dielectric-dependent range-separated hybrid r²SCAN gives Y adatom on free-standing monolayer h-BN (remark: a further charge may be stable) a stable defect charge q (EF = midgap) of 1 e, an upper limit of the stable charge-state range of 2 e and a lowest stable charge state of -1 e.
HSE06-D3(BJ)//r²SCAN+rVV10 gives the etch step (*O)SiF3 + HBr(g) → *OH + SiBrF3(g) (HBr breaking the last Si-O back bond; once the site has reacted with 1 HF) on hydroxylated (0001) surface of α-quartz SiO2 with 9.7 geminal Si-OH groups per nm² (1.44 nm² cell) a vacuum-referenced energy of the slab's lowest unoccupied state after reaction and desorption of any volatile product of -1.64 eV.
rev-vdW-DF2 predicts that an ordered monolayer of the alcohol C18H38O (R-OH → RO* + ½ H2, R = octadecyl) on unmodified copper (111) (5.21 molecules per nm², 2 per cell) (remark: this kind of calculation missed its lab check) has a SAM thickness (uncoated surface's top atom to molecules' top atom, H atoms excluded) of 21.3 Å.
r²SCAN gives an O atom (bonded to 2 In and 1 Ga at 1.84 to 2.16 Å) in amorphous In-Ga-Zn oxide (In:Ga:Zn = 1:3:2) (defect-free, quenched sample 3) (remark: such values missed their lab check; a learned potential made the glass) an electric quadrupole coupling constant C_Q of the O-17 nucleus of 5.39 MHz and a quadrupolar asymmetry of 0.77.
r²SCAN-D4//ωB97X-D3(BJ) predicts that the reactant complex of the gas-phase ligand exchange Ru(C2H5)Cp(CO)2 + AlH3 → RuH(C2H5)(CO)2 + AlH2Cp (singlet) (remark: not checked against measurements) has a relative enthalpy ΔH at 298 K (isolated reactants taken as zero) of -45.6 kJ mol⁻¹.
HSE06-D3(BJ)//r²SCAN+rVV10 predicts that the reaction Cl* + H* → HCl(g) (recombinative desorption) at the two atoms of one dimer (Si-Cl and Si-H) on otherwise clean Si0.25Ge0.75(001)-2×1 (2.51 nm² cell) (remark: r2SCAN+rVV10 missed its lab check on barriers; a lower path may exist; no saddle was found; one random arrangement of the alloy) has an activation energy Ea of 2.79 eV.
CCSD(T)//ωB97X-D3(BJ) predicts that the gas-phase bond fission of GeH(OH)3 yielding Ge(OH)3 + H (remark: not checked against measurements) has a BDE at 0 K of 3.60 eV.
harmonic transition-state theory on optB88-vdW//rev-vdW-DF2 gives the reaction Cu(dmap)* → Cu* + dmap* on Al-terminated θ-CuAl2(001) (dmap: 1-dimethylamino-2-propoxide) (remark: the same calculation in rev-vdW-DF2 missed its lab check on barriers; the surface itself rearranges; the saddle has no imaginary mode on a rigid slab) a log10 kb (s⁻¹ per site, unit coverages) at 300 °C of 7.9.
r²SCAN+rVV10 predicts that the etch step *TiBr + HBr(g) → *TiBr-Br + H (on 1 O) (HBr splitting its H-Br bond; once the site has reacted with 1 HBr) on adsorbate-free rutile-type TiO2(110) (1.15 nm² cell) (remark: sensitive to the slab's thickness; the saddle covers only a later part of the step) has a Ti-Br separation at the saddle point (bond formed in the reaction) of 3.11 Å, an interatomic Br-H distance in the activated complex (bond cleaved by the reaction) of 1.53 Å and a lower limit of the imaginary vibrational frequency at the transition state of 193 cm⁻¹.
r²SCAN + a Boltzmann size-effect model predicts that NiAs-type NiBi (P63/mmc) ((10-11) top surface, current along [-12-10], single crystal with fully diffuse surfaces) (remark: not checked against measurements; its bulk resistivity comes from a calculation that missed its lab check) has an electrical resistivity at T = 295 K for a square cross-section interconnect line with 5 nm width of 27.9 micro-ohm cm, an electrical resistivity at T = 295 K for a square cross-section interconnect line with 10 nm width of 18.5 micro-ohm cm and an electrical resistivity at T = 295 K for a square cross-section interconnect line with 20 nm width of 13.8 micro-ohm cm.
rev-vdW-DF2 gives an ordered monolayer of the phosphonic acid C11H26NO3P (R-PO(OH)2 → RPO3H* + H*, R = 11-aminoundecyl, H* on a surface anion) on uncoated Cu2O(111) substrate (3.23 molecules per nm², 1 per cell) (remark: a non-stoichiometric surface may be more stable; includes a rearrangement of the surface) a number of tail bonds in the gauche conformation of 0 per cell, a number of adsorbate–surface bonds averaged over the molecules of 1 per molecule and an O(molecule)–Cu(surface) bond length of 1.85 Å.
harmonic transition-state theory on RPBE//rev-vdW-DF2 gives the reaction O2* → 2 O* on Ir(111) precovered with 1.2 (MeCp) per nm² (1.61 nm² cell) a log10 of the rate constant of the forward reaction in s⁻¹ at 200 °C of 12.0, a log10 of the rate constant of the forward reaction in s⁻¹ at 300 °C of 12.2, a log10 of the rate constant of the forward reaction in s⁻¹ at 400 °C of 12.3 and a log10 kb (s⁻¹ per site, unit coverages) at 300 °C of -5.1.
optB88-vdW//rev-vdW-DF2 gives the H-transfer step from adsorbed SiH2 to the Ru(0001) surface, SiH2* → SiH* + H* (remark: not checked against measurements) a reaction energy with each species adsorbed separately of -0.11 eV.
r²SCAN-D4//PBE0-D3(BJ) predicts that the gas-phase reaction SiMe3Cl → SiMe2Cl + Me has a bond dissociation enthalpy (BDE) at 298 K of 358.8 kJ mol⁻¹.
r²SCAN+rVV10 predicts that wurtzite GaN co-doped with Li (12.5% of cation sites) and Si (25% of cation sites) (stress-free, one quasi-random Ga30Si12Li6N48 cell) (remark: not checked against measurements) has an electromechanical coupling factor kt² of 1.7 %.
rev-vdW-DF2 predicts that the reaction Ir(CH2CHCH2)3(g) → Ir(s) + 21/4 C(s) + 15/4 CH4(g) (remark: this method missed its lab check, putting depositions too far uphill) has a reaction energy (electronic) of -5.59 eV, a ΔG at 200 °C with each gas at 1 bar of -7.32 eV, a ΔG at 300 °C with each gas at 1 bar of -7.64 eV and a ΔG at 400 °C with each gas at 1 bar of -7.96 eV.